Calculated properties

Within hybrid DFT (HSE06), Ga3Al3P2As2Sb2 in Pc (m/n superlattice, m = 2, n = 2) is found to have a calculated band gap of 0.86 eV.
A sheet of ScGe2SbS5 was studied in r2SCAN+rVV10, where its calculated band gap equals 0.93 eV.
Within HSE06@PBE, a free-standing 2D crystal of WSeTe is found to have a calculated band gap of 1.92 eV.
CdHgZn2Se2Te2 in Pmm2 (1 + 1 superlattice) was studied in PBE0, where its calculated band gap equals 1.77 eV.
Within DFT-LDA, a free-standing 2D crystal of GaInTe2 (bilayer, 180° twist, Te on top of Te) is found to have a calculated band gap of 0.99 eV.
Within DFT (PBE), CuNiRh in Imm2 is found to have a calculated band gap of 0.00 eV.
CdMgO2 in P-4m2 was studied in hybrid DFT (HSE06), where its calculated band gap equals 2.51 eV.
Within HSE06@PBE, a free-standing 2D crystal of PbBr2 is found to have a calculated band gap of 3.65 eV.
TlScSe2 in R-3m was studied in SCAN, where its calculated band gap equals 0.72 eV.
A free-standing 2D crystal of TiSe2 (parallel-stacked bilayer, Se on top of Ti) was studied in DFT (r2SCAN), where its calculated band gap equals 0.00 eV.
wurtzite GaN in P63mc was studied in GW (G0W0@PBE), where its calculated band gap equals 2.83 eV. In the lab, it shows a band gap of 3.4 eV (2H).
A sheet of BiInSeTe2 was studied in SCAN, where its calculated band gap equals 0.76 eV.
Within hybrid DFT (HSE06), a free-standing 2D crystal of WS2 (2L, θ = 180°, S-over-hollow registry) is found to have a calculated band gap of 1.98 eV.
Within hybrid DFT (HSE06), a free-standing 2D crystal of ZrS2 (parallel-stacked bilayer, S on top of Zr) is found to have a calculated band gap of 1.71 eV.
Within DFT (PBE), Ta2CuLiO6 in R32 (m/n superlattice, m = 1, n = 1) is found to have a calculated band gap of 0.93 eV.
A free-standing 2D crystal of BiSnSbTe4 (bilayer, 180° twist, Te on top of Sb) was studied in GLLB-SC, where its calculated band gap equals 0.85 eV.
SnGeSi6 in P3m1 (m/n superlattice, m = 2, n = 2) was studied in hybrid DFT (HSE06), where its calculated band gap equals 0.30 eV.
A free-standing 2D crystal of ZrSSe (bilayer, 180° twist, S on top of Se) was studied in HSE06@PBE, where its calculated band gap equals 1.31 eV.
Within DFT-LDA, a free-standing 2D crystal of InS (bilayer, 0° twist, S atop S) is found to have a calculated band gap of 1.30 eV.
Within rSCAN, SnAl3 in I4/mmm is found to have a calculated band gap of 0.00 eV.
Within PBE+D3, a free-standing 2D crystal of BiSbSeTe2 (bilayer, 180° twist, Te on top of Te) is found to have a calculated band gap of 0.33 eV.
Within HSE03, a free-standing 2D crystal of SnSSe (bilayer, 180° twist, S on top of Se) is found to have a calculated band gap of 1.07 eV.
Within DFT-LDA, Ge4S2TeSe in Pm (3 + 3 superlattice) is found to have a calculated band gap of 0.61 eV.
Zn4TeSeS2 in P-4m2 (m/n superlattice, m = 3, n = 3) was studied in HSE06@PBE, where its calculated band gap equals 1.74 eV.